Task: estimate the r2SCAN ΔSCF on r2SCAN+rVV10 geometries result for a surface Hf atom (bonded to 6 O, and to Cl of the adsorbate; 1.5 Å below the adsorbate-free surface's top heavy atom; one of 2 alike) beside intact adsorbed Si2Cl6 on hydroxylated monoclinic HfO2(-111), with 2.3 terminal OH and 2.3 bridging OH per nm² (coverage 0.76 per nm²) (remark: its lab check passed, but had no case like this; partly dissociated, with a bond stretched by over 18%; at best metastable, as a reacted form is lower; less sure for a transition metal in a compound).
Answer: core-level Hf 4f7/2 binding-energy shift (relative to the substrate's own line) 0.23 eV, initial-state part of the Hf 4f7/2 shift (relative to the substrate's own line) 0.17 eV and final-state (screening) part of the Hf 4f7/2 shift (relative to the substrate's own line) 0.06 eV